Hafnium at the indium position paired with lithium at the zinc position in GaInO4Zn in P2/m, No. 10 (Ga and Zn ordered in rows, charge +1, spin 1/2, on the In site with 6 O at a mean 2.19 Å, about C1 symmetry, nucleus: Li with 5 O at 1.93 to 2.23 Å, part of the defect, 2.14 Å from the atom with the most spin) was studied in DD-PBE0 on HSE06 geometries, where its isotropic ⁷Li hyperfine coupling a equals -2.16 MHz, its axial ⁷Li hyperfine coupling b (A∥ = a + 2b) equals 2.15 MHz, its quadrupole coupling eQVzz/h of ⁷Li equals -0.12 MHz and its net spin on the atom (in its Voronoi cell) equals -0.004 electrons.
Within RPBE on r2SCAN geometries, zirconium diffusing by the vacancy mechanism in AlSc in Pm-3m, No. 221 (on Sc's site, paired with a vacancy of Sc, rich limits set by the pure elements or spontaneous vacancies, ignoring other compounds) (remark: the same calculation in r2SCAN missed its lab check; the whole cell distorts, so it may depend on the cell's size; diffusion in real samples may be far faster) is found to have an activation energy of diffusion with equilibrium vacancies (Sc-rich) of 2.34 eV and an activation energy of diffusion with equilibrium vacancies (Al-rich) of 1.48 eV.
Mo substituting for Ni at the (101) twin boundary in MnP-type NiSi (one solute atom per 1.01 nm²) was studied in DFT (r2SCAN) (remark: not checked against measurements), where its segregation energy from a substitutional site in bulk NiSi (negative if bound) (most stable site) equals -0.23 eV.
Within rev-vdW-DF2//r2SCAN+rVV10, CF3 adsorbed on bare monoclinic ZrO2(-111) (coverage 0.75 per nm², reacted: split into CF (on O) and 2 × F (on Zr), 2 C-F bonds opened) (remark: not checked against measurements; other products may be lower) is found to have a reactive adsorption energy from the gas (negative if exothermic) of -2.78 eV.
a rearranged form of hydroxylated tetragonal SrTiO3(001), SrO-ended, with OH that bridge two Sr and lattice OH, after adsorbing 3.3 HCl per nm² (1.21 nm² cell) was studied in RPBE//r2SCAN+rVV10 (remark: a rebuilt layer, which a real surface needn't reach), where its shift of the vacuum level from the unmodified surface (against the potential deep in the slab) equals 1.44 eV.
Within hybrid DFT (HSE06), interstitial Pt in wurtzite GaN in P63mc (charge +3, spin 1/2, about C1 symmetry, nucleus: Ga with 4 N at 1.89 to 1.99 Å and 1 Ga at 2.73 Å, 3.94 Å from the atom with the most spin) (remark: this charge is never the stable one; the sign means little, as η is near 1) is found to have a quadrupole coupling eQVzz/h of ⁶⁹Ga of -31.6 MHz and a field-gradient asymmetry η of 0.92.
Within CCSD(T)//ωB97X-D3(BJ), the gas-phase dissociation SnCl3(SMe) → SnCl2(SMe) + Cl (remark: not checked against measurements) is found to have a bond dissociation energy at 0 K of 3.61 eV.
Ru self-diffusion along the coincidence interface of Ru(0001) with bcc Ta(110) (matched at 6:5 surface cells, rotated by 19.5°, Ta strained by 0.2% and -1.8%) was studied in DFT-PBEsol (remark: the same calculation in r2SCAN missed its lab check; an idealized interface; may depend on the cell's width), where its formation energy of the Ru self-interstitial equals 2.71 eV.